Calculations on Zr3O (space group No. 167) with HSE yield a density of states within about 0.4 eV of the Fermi level of 0.335 states/eV per atom.
With HSE12, we obtain for TiTa3Nb2C3 (space group No. 156) a density of states within about 0.4 eV of the Fermi level of 0.293 states/eV per atom.
Calculations on MgMnSi (space group No. 129) with r²SCAN yield a density of states within about 0.4 eV of the Fermi level of 0.513 states/eV per atom, a spin polarisation near the Fermi level of -15.93 % and a largest spin moment on one atom of 2.665 μB.
With GGA-PBEsol, we obtain for MnPd4 (space group I4/m) (remark: not the ground state; without LO-TO splitting) a highest zone-center phonon of 211 cm⁻¹.
With r2SCAN+rVV10, we obtain for a neutral Sn vacancy in Mg3Ir2RhSn3 (space group P-62m) (27-atom cell) a density of states within about 0.4 eV of the Fermi level of 0.454 states/eV per atom.
Calculations on a (100)-oriented surface of YZn2Ga2 (space group No. 139) (6.1 Å thick film) with HSE (remark: doubtful: it includes the strain energy of another functional's geometry) yield a surface energy of 1.10 J/m².
With BEEF-vdW, we obtain for the (111) surface of Fr2PdBr6 (space group Fm-3m) (18.6 Å film) (remark: doubtful: it includes the strain energy of another functional's geometry) a surface energy of 0.13 J/m².
Calculations on the (100) surface of BaSrCdAs2 (space group Cmc21) (9.0 Å film) with HSEsol yield a calculated smallest direct gap of 1.065 eV.
With r²SCAN, we obtain for a neutral Ti-site vacancy (V_Ti) (site 1 of 2) in TiNbN2 (space group No. 10) (24-atom supercell) a mean outward shift of the defect site's first shell of neighbours of 0.045 Å and a largest shift of a host atom of 0.164 Å.
Calculations on Ti-site As (As_Ti) in LiNbO3-type magnesium titanium trioxide (space group No. 161) (on 1 of 8 sublattice sites) with r²SCAN yield a largest spin moment on one atom of 0.284 μB.
Calculations on a (100)-oriented surface of NbPd2 (space group No. 139) (8.4 Å thick film) with r²SCAN yield a work function of 4.36 eV.
With PBEsol+SOC, we obtain for Ge-site Cd (Cd_Ge) in hexagonal germanium(IV) oxide (with 16.7% cadmium) a net spin moment of the cell of 2 μB, a largest spin moment on one atom of 0.421 μB and a largest orbital moment on one atom, in size of 0.006 μB.
With GGA-PBEsol, we obtain for neutral H in an interstitial position (H_i) in Ca2SnBiO6 (space group No. 146) (30-atom cell, chemical potentials of the pure elements) a formation energy of 1.05 eV.
With GGA-PBEsol, we obtain for AgCu2I4 (space group No. 5) a volume of 30.3 Å³ per atom.
Calculations on a (110)-oriented surface of Ti2W (space group No. 139) (6.8 Å thick film) with v2-sregTM yield a calculated band gap of 0.00 eV.
With r²SCAN, we obtain for a (100)-oriented surface of Sr3Au2In7 (space group No. 12) (10.0 Å thick film) a surface energy of 0.60 J/m².
Calculations on CaPdAgZn (space group No. 160) with PET-OMAD-S (machine-learned potential) (remark: without LO-TO splitting) yield a highest zone-center phonon of 207 cm⁻¹.
With HSE, we obtain for Pt-site Pd (Pd_Pt) in PtN2O2 (space group No. 166) (on 1 of 7 sublattice sites) a calculated widest gap near the Fermi level of 2.685 eV and a calculated gap between filled and empty levels of 2.685 eV.
With rev-vdW-DF2, we obtain for Sn substituting for Pd in B2 PdAl (space group Pm-3m) (12.5% Sn) a density of states within about 0.4 eV of the Fermi level of 0.248 states/eV per atom.
With GGA-PBEsol, we obtain for a thin (100)-oriented layer of CaNiCN (thickness ≈ 9 Å, indices referred to the ordered cell, Pb substituted for the outermost Ca) a mean distance to the nearest neighbour of 1.739 Å, a height between the outermost atoms of 10.32 Å and a distance from a replaced site to the nearest atom of the rest of the film of 2.694 Å.
Calculations on a (110)-oriented surface of Fe2PtPd (space group No. 123) (3.8 Å thick film) with r²SCAN yield a magnetic moment of 1.85 μB per atom.
Calculations on the (11-20) surface of Sr2PtAl (space group R3m) (4.3 Å film) with r²SCAN yield a surface energy of 0.61 J/m².
With DFT-LDA, we obtain for Ni-site Fe (Fe_Ni) in MgNiSi3 (space group No. 12) (on 1 of 10 sublattice sites) (remark: doubtful: it includes the strain energy of another functional's geometry) a substitution energy of 0.09 eV.
Calculations on a (110) film of YScAgCu (about 10 Å thick, with Lu for the outermost Y) with GGA-PBEsol yield a calculated band gap of 0.00 eV.